Simulation summary

[r²SCAN] amorphous phase of InGaZnO4 (270 K/ps quench), In atom (neighbours O at 2.07, 2.13, 2.21, 2.29, 2.39 and 2.51 Å; nearest metal Ga at 3.08 Å; 4.06 Å from the defect) at an O vacancy (charge +1; the missing O was bonded to 2 In and 1 Ga; nearest metals Ga at 1.3 Å, In at 2.3 Å, In at 3.0 Å, Zn at 3.1 Å and Zn at 3.6 Å) (remark: not checked against measurements; a learned potential made the glass; it may ionize in a larger cell; this method's Ga and In couplings were 30 to 70% too small in two measured radicals; the isotropic part lacks core polarization; this form is never the stable one in HSE06): A_iso(¹¹⁵In) = 230 MHz, smallest-magnitude principal value of the ¹¹⁵In hyperfine tensor = 228 MHz, ¹¹⁵In HFCC (intermediate-magnitude principal component) = 228 MHz, principal ¹¹⁵In hyperfine coupling constant of greatest magnitude = 235 MHz
[HSE06 on r2SCAN geometries] amorphous In-Ga-Zn oxide (In:Ga:Zn = 3:1:1), In atom (neighbours O at 2.03, 2.03, 2.07 and 2.29 Å; nearest metal Ga at 3.23 Å; 2.6 Å from the defect) at an O vacancy (charge +1; the missing O was bonded to 2 In and 1 Ga; nearest metals Ga at 1.9 Å, In at 2.2 Å, In at 2.6 Å, In at 3.5 Å and In at 3.7 Å) (remark: not checked against measurements; a learned potential made the glass; it may ionize in a larger cell; this method's Ga and In couplings were 30 to 70% too small in two measured radicals; the isotropic part lacks core polarization; this form is never the stable one in HSE06): A_iso(¹¹⁵In) = 226 MHz, smallest-magnitude principal value of the ¹¹⁵In hyperfine tensor = 224 MHz, ¹¹⁵In HFCC (intermediate-magnitude principal component) = 224 MHz, principal ¹¹⁵In hyperfine coupling constant of greatest magnitude = 229 MHz
[LAK on r2SCAN geometries] non-crystalline In–Ga–Zn oxide with [In]:[Ga]:[Zn] = 3:2:1, In atom (neighbours O at 2.08, 2.11, 2.12 and 2.18 Å; nearest metal Zn at 2.96 Å; 2.19 Å from the defect) with the most spin in its sphere at an O vacancy holding one H (charge 0; as H on metal; the missing O was bonded to 1 In, 1 Ga and 1 Zn; nearest metals Zn at 1.9 Å, Ga at 1.9 Å, In at 2.2 Å, Ga at 3.3 Å and Ga at 3.8 Å) (remark: not checked against measurements; a learned potential made the glass; the isotropic part lacks core polarization; this form is never the stable one in HSE06): A_iso(¹¹⁵In) = 2139 MHz, smallest-magnitude principal value of the ¹¹⁵In hyperfine tensor = 2069 MHz, ¹¹⁵In HFCC (intermediate-magnitude principal component) = 2074 MHz, principal ¹¹⁵In hyperfine coupling constant of greatest magnitude = 2275 MHz
[r²SCAN] non-crystalline In–Ga–Zn oxide with [In]:[Ga]:[Zn] = 1:2:1, In atom (neighbours O at 2.10, 2.11, 2.19, 2.19 and 2.21 Å; nearest metal Ga at 2.88 Å; 2.4 Å from the defect) at an O vacancy holding one H (charge 0; as H on metal; the missing O was bonded to 3 In and 1 Ga; nearest metals Ga at 2.2 Å, In at 2.4 Å, In at 2.5 Å, In at 2.6 Å and Zn at 3.1 Å) (remark: not checked against measurements; a learned potential made the glass; it may ionize in a larger cell; this method's Ga and In couplings were 30 to 70% too small in two measured radicals; the isotropic part lacks core polarization; this form is never the stable one in HSE06): A_iso(¹¹⁵In) = 256 MHz, smallest-magnitude principal value of the ¹¹⁵In hyperfine tensor = 254 MHz, ¹¹⁵In HFCC (intermediate-magnitude principal component) = 254 MHz, principal ¹¹⁵In hyperfine coupling constant of greatest magnitude = 260 MHz
[r²SCAN] a-InZnO (In:Zn = 1:1), In atom (neighbours O at 2.12, 2.12, 2.13 and 2.24 Å; nearest metal Zn at 3.02 Å; 2.12 Å from the defect) with the most spin in its sphere at an O vacancy (charge +1; the missing O was bonded to 4 In; nearest metals In at 2.1 Å, In at 2.3 Å, In at 2.4 Å, In at 2.4 Å and Zn at 3.3 Å) (remark: not checked against measurements; a learned potential made the glass; it may ionize in a larger cell; this method's Ga and In couplings were 30 to 70% too small in two measured radicals; the isotropic part lacks core polarization; this form is never the stable one in HSE06): A_iso(¹¹⁵In) = 1780 MHz, smallest-magnitude principal value of the ¹¹⁵In hyperfine tensor = 1742 MHz, ¹¹⁵In HFCC (intermediate-magnitude principal component) = 1745 MHz, principal ¹¹⁵In hyperfine coupling constant of greatest magnitude = 1852 MHz
[r²SCAN] a-InZnO (In:Zn = 1:3), In atom (neighbours O at 2.06, 2.07, 2.17, 2.27, 2.36 and 2.46 Å; nearest metal Zn at 3.17 Å; 3.31 Å from the defect) at interstitial H (charge 0; as H on metal; nearest metals Zn at 1.7 Å, Zn at 2.1 Å, Zn at 2.8 Å, Zn at 3.0 Å and Zn at 3.1 Å) (remark: a learned potential made the glass; the structure isn't a minimum in HSE06; this method's Ga and In couplings were 30 to 70% too small in two measured radicals; the isotropic part lacks core polarization; this form is never the stable one in HSE06): A_iso(¹¹⁵In) = -27.0 MHz, smallest-magnitude principal value of the ¹¹⁵In hyperfine tensor = -26.5 MHz, ¹¹⁵In HFCC (intermediate-magnitude principal component) = -26.9 MHz, principal ¹¹⁵In hyperfine coupling constant of greatest magnitude = -27.5 MHz
[HSE06 on r2SCAN geometries] amorphous In-Ga-Zn oxide (In:Ga:Zn = 1:3:2), In atom (neighbours O at 2.06, 2.06, 2.07, 2.23 and 2.38 Å; nearest metal Ga at 3.05 Å; 3.43 Å from the defect) at an O vacancy (charge +1; the missing O was bonded to 1 In, 1 Ga and 1 Zn; nearest metals Ga at 1.7 Å, Zn at 2.0 Å, In at 2.5 Å, Ga at 3.1 Å and In at 3.4 Å) (remark: not checked against measurements; a learned potential made the glass; this method's Ga and In couplings were 30 to 70% too small in two measured radicals; the isotropic part lacks core polarization; this form is never the stable one in HSE06): A_iso(¹¹⁵In) = -20.7 MHz, smallest-magnitude principal value of the ¹¹⁵In hyperfine tensor = -18.6 MHz, ¹¹⁵In HFCC (intermediate-magnitude principal component) = -21.4 MHz, principal ¹¹⁵In hyperfine coupling constant of greatest magnitude = -22.0 MHz
[HSE06 on r2SCAN geometries] a-InGaO (In:Ga = 1:1), In atom (neighbours O at 2.06, 2.11, 2.20, 2.23 and 2.43 Å; nearest metal Ga at 3.08 Å; 2.0 Å from the defect) at an O vacancy (charge +1; the missing O was bonded to 2 In and 1 Ga; nearest metals In at 1.9 Å, In at 2.0 Å, Ga at 2.3 Å, Ga at 3.6 Å and Ga at 3.6 Å) (remark: not checked against measurements; a learned potential made the glass; this method's Ga and In couplings were 30 to 70% too small in two measured radicals; the isotropic part lacks core polarization; this form is never the stable one in HSE06): A_iso(¹¹⁵In) = 985 MHz, smallest-magnitude principal value of the ¹¹⁵In hyperfine tensor = 945 MHz, ¹¹⁵In HFCC (intermediate-magnitude principal component) = 946 MHz, principal ¹¹⁵In hyperfine coupling constant of greatest magnitude = 1064 MHz
[r²SCAN] a-InZnO (In:Zn = 1:5), In atom (neighbours O at 2.11, 2.16, 2.17, 2.34, 2.35 and 2.43 Å; nearest metal Zn at 2.99 Å; 4.33 Å from the defect) at an O vacancy (charge +1; the missing O was bonded to 3 In; nearest metals In at 1.9 Å, In at 2.2 Å, In at 2.9 Å, Zn at 3.1 Å and Zn at 3.2 Å) (remark: not checked against measurements; a learned potential made the glass; it may ionize in a larger cell; this method's Ga and In couplings were 30 to 70% too small in two measured radicals; the isotropic part lacks core polarization; this form is never the stable one in HSE06): A_iso(¹¹⁵In) = 102 MHz, smallest-magnitude principal value of the ¹¹⁵In hyperfine tensor = 100 MHz, ¹¹⁵In HFCC (intermediate-magnitude principal component) = 101 MHz, principal ¹¹⁵In hyperfine coupling constant of greatest magnitude = 106 MHz
[HSE06 on r2SCAN geometries] a-InZnO (In:Zn = 1:2), In atom (neighbours O at 2.07, 2.13, 2.14, 2.16 and 2.31 Å; nearest metal Zn at 3.04 Å; 4.37 Å from the defect) at an O vacancy (charge +1; the missing O was bonded to 3 Zn; nearest metals Zn at 1.7 Å, Zn at 1.8 Å, Zn at 2.1 Å, Zn at 2.9 Å and Zn at 3.2 Å) (remark: not checked against measurements; a learned potential made the glass; it may ionize in a larger cell; this method's Ga and In couplings were 30 to 70% too small in two measured radicals; the isotropic part lacks core polarization; this form is never the stable one in HSE06): A_iso(¹¹⁵In) = 76.9 MHz, smallest-magnitude principal value of the ¹¹⁵In hyperfine tensor = 75.8 MHz, ¹¹⁵In HFCC (intermediate-magnitude principal component) = 76.2 MHz, principal ¹¹⁵In hyperfine coupling constant of greatest magnitude = 78.7 MHz
[LAK on r2SCAN geometries] a-InZnO (In:Zn = 2:1), In atom (neighbours O at 2.07, 2.10, 2.11 and 2.33 Å; nearest metal In at 3.09 Å; 2.16 Å from the defect) at an O vacancy holding one H (charge 0; as H on metal; the missing O was bonded to 4 In; nearest metals In at 2.0 Å, In at 2.2 Å, In at 2.2 Å, In at 2.7 Å and Zn at 3.6 Å) (remark: not checked against measurements; a learned potential made the glass; it may ionize in a larger cell; the isotropic part lacks core polarization; this form is never the stable one in HSE06): A_iso(¹¹⁵In) = 1196 MHz, smallest-magnitude principal value of the ¹¹⁵In hyperfine tensor = 1149 MHz, ¹¹⁵In HFCC (intermediate-magnitude principal component) = 1152 MHz, principal ¹¹⁵In hyperfine coupling constant of greatest magnitude = 1287 MHz
[LAK on r2SCAN geometries] non-crystalline In–Ga–Zn oxide with [In]:[Ga]:[Zn] = 2:1:3, In atom (neighbours O at 2.09, 2.20, 2.21, 2.21, 2.25 and 2.27 Å; nearest metal Zn at 3.03 Å; 3.64 Å from the defect) at an O vacancy (charge +1; the missing O was bonded to 2 In and 2 Zn; nearest metals Zn at 2.0 Å, In at 2.0 Å, In at 2.4 Å, Zn at 2.8 Å and In at 3.4 Å) (remark: not checked against measurements; a learned potential made the glass; it may ionize in a larger cell; the isotropic part lacks core polarization; this form is never the stable one in HSE06): A_iso(¹¹⁵In) = 93.0 MHz, smallest-magnitude principal value of the ¹¹⁵In hyperfine tensor = 92.0 MHz, ¹¹⁵In HFCC (intermediate-magnitude principal component) = 93.0 MHz, principal ¹¹⁵In hyperfine coupling constant of greatest magnitude = 94.0 MHz